Calculated properties

Calculations on iron at the calcium position in cotunnite-type CaH₂ (Pnma, #62) with r2SCAN with HSE06 band edges (remark: further charges may be stable) yield a charge-state transition level (+4/+2) referenced to the VBM of 0.88 eV, a charge-state transition level (+4/+2) under the CBM of 3.18 eV, a charge-state transition level (+2/+1) referenced to the VBM of 1.81 eV, a charge-state transition level (+2/+1) under the CBM of 2.24 eV, a charge-state transition level (+1/0) referenced to the VBM of 1.99 eV and a charge-state transition level (+1/0) under the CBM of 2.06 eV. With PBE0, we obtain for a scandium–tantalum defect pair (Sc_Zr–Ta_Zr) in monoclinic ZrO₂ a complex binding energy for Sc_Zr× + Ta_Zr• ⇌ (Sc_Zr-Ta_Zr)• (energy cost of separating the pair) of 0.04 eV, a complex binding energy for Sc_Zr′ + Ta_Zr• ⇌ (Sc_Zr-Ta_Zr)× (energy cost of separating the pair) of 0.24 eV and a complex binding energy for Sc_Zr′ + Ta_Zr× ⇌ (Sc_Zr-Ta_Zr)′ (energy cost of separating the pair) of 0.04 eV. Calculations on Ti on Ta's site in AlTaO4 (I41md) with r2SCAN with HSE06 band edges (remark: further charges may be stable) yield a spectral width of the emission at T = 300 K (e⁻ capture, initial q = 0) of 0.77 eV. Calculations on a random alloy of Sn0.738Si0.262O2 (P42/mnm) with DFT-r2SCAN yield a formation energy of -2.04 eV atom⁻¹.